Computed values

Formula  System  Method  Remark  Difference in gas-referenced transition-state energy between the covered and clean surfaces (covered − clean) [eV]
dissociation of adsorbed N2H4 into 2 adsorbed NH2 on Mo(110) with 4.5 preadsorbed N(CH3)2 per nm²  supercell area of 1.12 nm²  RPBE//rev-vdW-DF2  the barrier may be too high, as the path starts above the reactants' lowest state; the layer rearranges into a higher form than its reference, and a lower one may exist  2.04